Compound & Space group & System & Theory & Result \\
\hline
Ge$_2$As$_2$Te$_5$ & P$\bar{3}$m1 & Ge-site Sb, Sb doping level: 25% & DFT-HSE06 & computed maximum gap around the Fermi energy 0.281 eV; computed energy separation between the highest filled and lowest empty states 0.000 eV \\
MoS$_2$Cl$_3$ & P2$_1$/c & neutral Cl monovacancy (site 2 of 3), supercell size: 24 atoms & HSE06+D3(BJ) & computed maximum gap around the Fermi energy 1.818 eV; computed energy separation between the highest filled and lowest empty states 1.818 eV; total magnetization of the cell 1 μB; largest single-site spin moment (m$_{max}$) 0.964 μB \\